PBE gives Cu2Fe3S10 [P2/m] a magnetization M of 0.00 μB per atom.
r2SCAN gives NaAu2Sn2 [I4/mmm] a magnetization M of 0.00 μB per atom.
r²SCAN+rVV10 predicts that SrCaSb [I4/mmm] has a magnetization M of 0.00 μB per atom.
r2SCAN predicts that Ba3InTe4I [I4/mcm] has a magnetization M of 0.00 μB per atom.
r²SCAN+U predicts that Rb2VO3 [C2/m] has a magnetization M of 0.00 μB per atom.
r2SCAN gives Li5AsSe [P4/mmm] a magnetization M of 0.00 μB per atom.
r²SCAN+D4 gives BiHgO3 [R3] a magnetization M of 0.00 μB per atom.
r²SCAN+rVV10 predicts that Mn2CrHf2N5 [P1] has a magnetization M of 0.00 μB per atom.